| Compound | Space group | Method | Formation energy per atom [eV atom⁻¹] |
|---|---|---|---|
| EuPd | Cmcm | PET-OMat-S (machine-learned potential) | -0.7 |
| TiNbGe₂Si₂ | F222 | optB88-vdW | -0.3 |
| TaAlCo₄Mo₂ | P-4m2 | DFT-PBEsol | 0.0 |
| Ba₂Pd₂Ag | C2/c | DFT (LDA) | -0.5 |
| CH₆F₆N₃Bi | R-3m | rVV10 | -1.1 |
| ZrMoSiC₃ | P3m1 | PET-OMat-S (machine-learned potential) | 0.1 |
| Ti₈Fe₆IrPt | I4/mmm | DFT-HSE06 | -0.2 |
| Na2BaIrO4 | I-4m2 | SevenNet-0 (machine-learned potential) | -1.6 |